Computed values

[PBEsol+DMFT] FeNa₆S₄ in P6₃mc, #186: max. long-lived d moment (PM state) = 3.355 Bohr magnetons, largest equal-time local magnetic moment of any d shell = 3.424 Bohr magnetons
[PBEsol+DMFT] Sc₄Mg₃Se₈ in C2/m, #12, Co_Mg center (site 1 of 2), 1 of 6 replaced: max. long-lived d moment (PM state) = 0.746 Bohr magnetons, largest equal-time local magnetic moment of any d shell = 1.466 Bohr magnetons
[PBEsol+DMFT] Ti₄ZrN₂ in R-3m, #166, Fe_Ti center (site 2 of 2), 1 of 16 replaced: max. long-lived d moment (PM state) = 1.400 Bohr magnetons, largest equal-time local magnetic moment of any d shell = 2.291 Bohr magnetons
[PBEsol+DMFT] chalcopyrite GaCuTe₂ in I-42d, #122, Cr_Cu center, 1 of 10 replaced: max. long-lived d moment (PM state) = 4.685 Bohr magnetons, largest equal-time local magnetic moment of any d shell = 4.721 Bohr magnetons
[PBEsol+DMFT] Cr2Pt6B, (111) film, about 14 Å thick (on the ordered crystal's own axes), with W for the outermost Cr: max. long-lived d moment (PM state) = 4.340 Bohr magnetons, largest equal-time local magnetic moment of any d shell = 4.425 Bohr magnetons
[PBEsol+DMFT] Au₂Ti in I4/mmm, #139, Mg_Au center, 5.56% Mg-doped: max. long-lived d moment (PM state) = 0.471 Bohr magnetons, largest equal-time local magnetic moment of any d shell = 1.711 Bohr magnetons
[PBEsol+DMFT] Rh7Ni2 in P-31m, Pt substituting for Ni, 1 in 6: max. long-lived d moment (PM state) = 0.270 Bohr magnetons, largest equal-time local magnetic moment of any d shell = 1.316 Bohr magnetons
[PBEsol+DMFT] Ti₂ZrBa₃O₉ in Amm2, #38, neutral V_O center (next to 2 Ti), supercell size: 30 atoms: max. long-lived d moment (PM state) = 0.264 Bohr magnetons, largest equal-time local magnetic moment of any d shell = 1.295 Bohr magnetons
[PBEsol+DMFT] Rh₂ZrHf₃ in P4mm, #99, Ti_Hf center (next to 5 Hf, 4 Rh and 4 Zr), 1 of 12 replaced: max. long-lived d moment (PM state) = 0.110 Bohr magnetons, largest equal-time local magnetic moment of any d shell = 1.603 Bohr magnetons
[PBEsol+DMFT] Rh₅FeMg₄ in P4/mmm, #123, Pt_Rh center (site 2 of 3), 20% Pt-doped: max. long-lived d moment (PM state) = 2.821 Bohr magnetons, largest equal-time local magnetic moment of any d shell = 2.965 Bohr magnetons
[PBEsol+DMFT] MoScCa₂O₆ in C2/m, #12, N_O center (4-fold site), 8.33% N-doped: max. long-lived d moment (PM state) = 0.773 Bohr magnetons, largest equal-time local magnetic moment of any d shell = 1.632 Bohr magnetons
[PBEsol+DMFT] Sn₂Rh₄YCa in P-6m2, #187: max. long-lived d moment (PM state) = 0.053 Bohr magnetons, largest equal-time local magnetic moment of any d shell = 1.139 Bohr magnetons, quasiparticle mass enhancement factor m*/mb = 1.085
[PBEsol+DMFT] PVS₄ in P-1, #2, neutral Vac_V center, supercell size: 36 atoms: max. long-lived d moment (PM state) = 0.609 Bohr magnetons, largest equal-time local magnetic moment of any d shell = 1.861 Bohr magnetons
[PBEsol+DMFT] Ga₂MnO₄ in I-4, #82, neutral V_Mn center, supercell size: 35 atoms: max. long-lived d moment (PM state) = 4.825 Bohr magnetons, largest equal-time local magnetic moment of any d shell = 4.842 Bohr magnetons
[PBEsol+DMFT] Mn₃CrHf₂ in R-3m, #166, Re_Mn center, 1 of 12 replaced: max. long-lived d moment (PM state) = 1.205 Bohr magnetons, largest equal-time local magnetic moment of any d shell = 2.405 Bohr magnetons
[PBEsol+DMFT] fcc Co, Sc_Co center, 1 of 27 replaced: max. long-lived d moment (PM state) = 0.697 Bohr magnetons, largest equal-time local magnetic moment of any d shell = 1.608 Bohr magnetons